compound, space group, functional, result
stannite CuZn2GaSe4, I-42m, HISS, HISS-predicted energy gap 2.27 eV; calculated excess of the smallest direct bandgap over the fundamental bandgap at the HISS level 0.00 eV
Ni5BeGeSi, "Amm2, no. 38", r²SCAN, net magnetic moment μ 0.00 μB per atom
hafnium titanate (HfTiO4), "Pbcn, no. 60", "Meep, on r2SCAN with the gap of HSE06", metalens zone efficiency at 365 nm 85 %
HgGa2SiP4, "I-42m, no. 121", HSE06, E_f -0.33 eV per atom
Li12Mg5Al12, I-43m, "r2SCAN, from the optical spectrum", intraband plasma frequency 2.93 eV
Sc2Tc3Si, "P63/mmc, no. 194", r²SCAN, bulk resistivity at room temperature 26.8 μΩ·cm
Hf3ZrO8, "P-1, no. 2", r²SCAN, density 9.40 g/cm^3; E_hull (compound itself excluded from the hull) 15 meV per atom; cohesion energy 7.73 eV per atom
BeB2O4, Pna21, r²SCAN, bulk modulus 206 GPa